At the r2SCAN + SOC level, holes in NaSH (P21/m) shows a thermoelectric power at 300 K and a carrier density of 1e+18 cm⁻³ of 679 μV K⁻¹, a thermoelectric power at 300 K and a carrier density of 1e+19 cm⁻³ of 482 μV K⁻¹, a thermoelectric power at 300 K and a carrier density of 1e+20 cm⁻³ of 291 μV K⁻¹ and a thermoelectric power at 300 K and a carrier density of 1e+21 cm⁻³ of 130 μV K⁻¹.

At the r2SCAN + SOC level, n-type conduction in Sn₂Hg₃Cs₂S₈ (P1̄) shows a thermoelectric power at 300 K and a carrier density of 1e+18 cm⁻³ of -360 μV K⁻¹, a thermoelectric power at 300 K and a carrier density of 1e+19 cm⁻³ of -175 μV K⁻¹ and a thermoelectric power at 300 K and a carrier density of 1e+20 cm⁻³ of -52 μV K⁻¹.

At the r2SCAN + SOC level, n-type conduction in Au₂SbS₂ (C2/m) (remark: The undoped crystal's own electrons and holes change the coefficient by 10 μV/K or more up to 10¹⁹ per cm³ at 900 K, and the second set's often at heavier doping and lower temperature too. Those values hang on the gap, and on giving electrons and holes the same relaxation time. r2SCAN usually makes a gap too narrow. HSE06 gives these bands a gap of 1.18 eV) shows a thermoelectric power at 300 K and a carrier density of 1e+18 cm⁻³ of -483 μV K⁻¹, a thermoelectric power at 300 K and a carrier density of 1e+19 cm⁻³ of -286 μV K⁻¹ and a thermoelectric power at 300 K and a carrier density of 1e+20 cm⁻³ of -97 μV K⁻¹.

At the HSE06 + SOC level, holes in CrB-type NbB shows a thermoelectric power at 300 K and a carrier density of 1e+18 cm⁻³ of -11 μV K⁻¹, a thermoelectric power at 300 K and a carrier density of 1e+19 cm⁻³ of -11 μV K⁻¹, a thermoelectric power at 300 K and a carrier density of 1e+20 cm⁻³ of -11 μV K⁻¹ and a thermoelectric power at 300 K and a carrier density of 1e+21 cm⁻³ of -12 μV K⁻¹.

At the HSE06 + SOC level, electrons in Be5Te3Se2 (I-4m2) shows a thermoelectric power at 300 K and a carrier density of 1e+18 cm⁻³ of -434 μV K⁻¹, a thermoelectric power at 300 K and a carrier density of 1e+19 cm⁻³ of -242 μV K⁻¹, a thermoelectric power at 300 K and a carrier density of 1e+20 cm⁻³ of -98 μV K⁻¹ and a thermoelectric power at 300 K and a carrier density of 1e+21 cm⁻³ of -29 μV K⁻¹.

According to r2SCAN + SOC, holes in Hf₂MgO₅ (Cmcm) has a thermoelectric power at 300 K and a carrier density of 1e+18 cm⁻³ of 626 μV K⁻¹, a thermoelectric power at 300 K and a carrier density of 1e+19 cm⁻³ of 428 μV K⁻¹, a thermoelectric power at 300 K and a carrier density of 1e+20 cm⁻³ of 235 μV K⁻¹ and a thermoelectric power at 300 K and a carrier density of 1e+21 cm⁻³ of 80 μV K⁻¹.

According to HSE06 + SOC, holes in Mg₂SeS (P4̄m2) has a thermoelectric power at 300 K and a carrier density of 1e+18 cm⁻³ of 588 μV K⁻¹, a thermoelectric power at 300 K and a carrier density of 1e+19 cm⁻³ of 395 μV K⁻¹, a thermoelectric power at 300 K and a carrier density of 1e+20 cm⁻³ of 236 μV K⁻¹ and a thermoelectric power at 300 K and a carrier density of 1e+21 cm⁻³ of 129 μV K⁻¹.

At the r2SCAN + SOC level, n-type conduction in ZrP₂O₆F₂ (P3̄m1) shows a thermoelectric power at 300 K and a carrier density of 1e+18 cm⁻³ of -573 μV K⁻¹, a thermoelectric power at 300 K and a carrier density of 1e+19 cm⁻³ of -376 μV K⁻¹, a thermoelectric power at 300 K and a carrier density of 1e+20 cm⁻³ of -189 μV K⁻¹ and a thermoelectric power at 300 K and a carrier density of 1e+21 cm⁻³ of -40 μV K⁻¹.

According to HSE06 + SOC, n-type conduction in dolomite CaMgC₂O₆ (R3̄) has a thermoelectric power at 300 K and a carrier density of 1e+18 cm⁻³ of -588 μV K⁻¹, a thermoelectric power at 300 K and a carrier density of 1e+19 cm⁻³ of -390 μV K⁻¹, a thermoelectric power at 300 K and a carrier density of 1e+20 cm⁻³ of -198 μV K⁻¹ and a thermoelectric power at 300 K and a carrier density of 1e+21 cm⁻³ of -66 μV K⁻¹.

At the r2SCAN + SOC level, electrons in α-Mg2V2O7 (P21/c) (remark: The electrons are so heavy that they may hop rather than move in bands, which the calculation assumes) shows a thermoelectric power at 300 K and a carrier density of 1e+18 cm⁻³ of -810 μV K⁻¹, a thermoelectric power at 300 K and a carrier density of 1e+19 cm⁻³ of -611 μV K⁻¹, a thermoelectric power at 300 K and a carrier density of 1e+20 cm⁻³ of -413 μV K⁻¹ and a thermoelectric power at 300 K and a carrier density of 1e+21 cm⁻³ of -216 μV K⁻¹.

At the r2SCAN + SOC level, n-type conduction in SnMgBaSb₂ (Cmc2₁) (remark: The undoped crystal's own electrons and holes change the coefficient by 10 μV/K or more up to 10²⁰ per cm³ at 300 K, up to 10²⁰ at 600 K and up to 10²⁰ at 900 K, and the second set's often at heavier doping and lower temperature too. Those values hang on the overlap, and on giving electrons and holes the same relaxation time. r2SCAN can close a real gap. HSE06 gives these bands no gap) shows a thermoelectric power at 300 K and a carrier density of 1e+18 cm⁻³ of -4 μV K⁻¹, a thermoelectric power at 300 K and a carrier density of 1e+19 cm⁻³ of -5 μV K⁻¹, a thermoelectric power at 300 K and a carrier density of 1e+20 cm⁻³ of -7 μV K⁻¹ and a thermoelectric power at 300 K and a carrier density of 1e+21 cm⁻³ of -15 μV K⁻¹.

According to r2SCAN + SOC, n-type conduction in SnCu₂SeS₂ (Cmc2₁) (remark: The undoped crystal's own electrons and holes change the coefficient by 10 μV/K or more up to 10¹⁸ per cm³ at 300 K, up to 10¹⁹ at 600 K and up to 10²⁰ at 900 K, and the second set's often at heavier doping and lower temperature too. Those values hang on the gap, and on giving electrons and holes the same relaxation time. r2SCAN usually makes a gap too narrow. HSE06 gives these bands a gap of 0.60 eV) has a thermoelectric power at 300 K and a carrier density of 1e+18 cm⁻³ of -70 μV K⁻¹, a thermoelectric power at 300 K and a carrier density of 1e+19 cm⁻³ of -62 μV K⁻¹ and a thermoelectric power at 300 K and a carrier density of 1e+20 cm⁻³ of -66 μV K⁻¹.

At the HSE06 + SOC level, holes in Sc₅CuS₈ (F4̄3m) shows a thermoelectric power at 300 K and a carrier density of 1e+18 cm⁻³ of 672 μV K⁻¹, a thermoelectric power at 300 K and a carrier density of 1e+19 cm⁻³ of 473 μV K⁻¹, a thermoelectric power at 300 K and a carrier density of 1e+20 cm⁻³ of 277 μV K⁻¹ and a thermoelectric power at 300 K and a carrier density of 1e+21 cm⁻³ of 99 μV K⁻¹.

At the HSE06 + SOC level, holes in scheelite-type WCaO₄ shows a thermoelectric power at 300 K and a carrier density of 1e+18 cm⁻³ of 697 μV K⁻¹, a thermoelectric power at 300 K and a carrier density of 1e+19 cm⁻³ of 500 μV K⁻¹, a thermoelectric power at 300 K and a carrier density of 1e+20 cm⁻³ of 311 μV K⁻¹ and a thermoelectric power at 300 K and a carrier density of 1e+21 cm⁻³ of 159 μV K⁻¹.

According to r2SCAN + SOC, electrons in Zr6O11 (Pmm2) (remark: The undoped crystal's own electrons and holes change the coefficient by 10 μV/K or more up to 10¹⁸ per cm³ at 600 K and up to 10¹⁹ at 900 K, and the second set's often at heavier doping and lower temperature too. Those values hang on the gap, and on giving electrons and holes the same relaxation time. r2SCAN usually makes a gap too narrow. HSE06 gives these bands a gap of 1.15 eV) has a thermoelectric power at 300 K and a carrier density of 1e+18 cm⁻³ of -596 μV K⁻¹, a thermoelectric power at 300 K and a carrier density of 1e+19 cm⁻³ of -398 μV K⁻¹, a thermoelectric power at 300 K and a carrier density of 1e+20 cm⁻³ of -204 μV K⁻¹ and a thermoelectric power at 300 K and a carrier density of 1e+21 cm⁻³ of -43 μV K⁻¹.

According to HSE06 + SOC, electrons in SrCaB5O9Cl·H2O (P1) has a thermoelectric power at 300 K and a carrier density of 1e+18 cm⁻³ of -413 μV K⁻¹, a thermoelectric power at 300 K and a carrier density of 1e+19 cm⁻³ of -222 μV K⁻¹ and a thermoelectric power at 300 K and a carrier density of 1e+20 cm⁻³ of -73 μV K⁻¹.

At the HSE06 + SOC level, holes in alpha-PbF2 (Pnma) shows a thermoelectric power at 300 K and a carrier density of 1e+18 cm⁻³ of 623 μV K⁻¹, a thermoelectric power at 300 K and a carrier density of 1e+19 cm⁻³ of 425 μV K⁻¹, a thermoelectric power at 300 K and a carrier density of 1e+20 cm⁻³ of 237 μV K⁻¹ and a thermoelectric power at 300 K and a carrier density of 1e+21 cm⁻³ of 99 μV K⁻¹.

At the r2SCAN + SOC level, n-type conduction in low quartz (SiO₂) shows a thermoelectric power at 300 K and a carrier density of 1e+18 cm⁻³ of -404 μV K⁻¹, a thermoelectric power at 300 K and a carrier density of 1e+19 cm⁻³ of -213 μV K⁻¹ and a thermoelectric power at 300 K and a carrier density of 1e+20 cm⁻³ of -68 μV K⁻¹.

At the r2SCAN + SOC level, holes in ZnMgSeS (R3m) shows a thermoelectric power at 300 K and a carrier density of 1e+18 cm⁻³ of 478 μV K⁻¹, a thermoelectric power at 300 K and a carrier density of 1e+19 cm⁻³ of 285 μV K⁻¹, a thermoelectric power at 300 K and a carrier density of 1e+20 cm⁻³ of 126 μV K⁻¹ and a thermoelectric power at 300 K and a carrier density of 1e+21 cm⁻³ of 49 μV K⁻¹.

At the HSE06 + SOC level, n-type conduction in ZnH₄C₄O₄ (C2/c) shows a thermoelectric power at 300 K and a carrier density of 1e+18 cm⁻³ of -735 μV K⁻¹, a thermoelectric power at 300 K and a carrier density of 1e+19 cm⁻³ of -537 μV K⁻¹, a thermoelectric power at 300 K and a carrier density of 1e+20 cm⁻³ of -340 μV K⁻¹ and a thermoelectric power at 300 K and a carrier density of 1e+21 cm⁻³ of -152 μV K⁻¹.

At the r2SCAN + SOC level, holes in GaIn₃O₆ (Cmc2₁) (remark: The undoped crystal's own electrons and holes change the coefficient by 10 μV/K or more up to 10¹⁸ per cm³ at 900 K, and the second set's often at heavier doping and lower temperature too. Those values hang on the gap, and on giving electrons and holes the same relaxation time. r2SCAN usually makes a gap too narrow. HSE06 gives these bands a gap of 2.24 eV) shows a thermoelectric power at 300 K and a carrier density of 1e+18 cm⁻³ of 688 μV K⁻¹, a thermoelectric power at 300 K and a carrier density of 1e+19 cm⁻³ of 489 μV K⁻¹, a thermoelectric power at 300 K and a carrier density of 1e+20 cm⁻³ of 292 μV K⁻¹ and a thermoelectric power at 300 K and a carrier density of 1e+21 cm⁻³ of 95 μV K⁻¹.

At the HSE06 + SOC level, electrons in CsCuS4 (P212121) shows a thermoelectric power at 300 K and a carrier density of 1e+18 cm⁻³ of -740 μV K⁻¹, a thermoelectric power at 300 K and a carrier density of 1e+19 cm⁻³ of -541 μV K⁻¹, a thermoelectric power at 300 K and a carrier density of 1e+20 cm⁻³ of -342 μV K⁻¹ and a thermoelectric power at 300 K and a carrier density of 1e+21 cm⁻³ of -133 μV K⁻¹.

At the HSE06 + SOC level, holes in MgZrS₃O₁₂ (R3c) (remark: The holes are so heavy that they may hop rather than move in bands, which the calculation assumes) shows a thermoelectric power at 300 K and a carrier density of 1e+18 cm⁻³ of 682 μV K⁻¹, a thermoelectric power at 300 K and a carrier density of 1e+19 cm⁻³ of 484 μV K⁻¹, a thermoelectric power at 300 K and a carrier density of 1e+20 cm⁻³ of 291 μV K⁻¹ and a thermoelectric power at 300 K and a carrier density of 1e+21 cm⁻³ of 131 μV K⁻¹.

According to r2SCAN + SOC, holes in La₂SiO₅ (C2/c) (remark: The holes are so heavy that they may hop rather than move in bands, which the calculation assumes) has a thermoelectric power at 300 K and a carrier density of 1e+18 cm⁻³ of 703 μV K⁻¹, a thermoelectric power at 300 K and a carrier density of 1e+19 cm⁻³ of 505 μV K⁻¹, a thermoelectric power at 300 K and a carrier density of 1e+20 cm⁻³ of 309 μV K⁻¹ and a thermoelectric power at 300 K and a carrier density of 1e+21 cm⁻³ of 128 μV K⁻¹.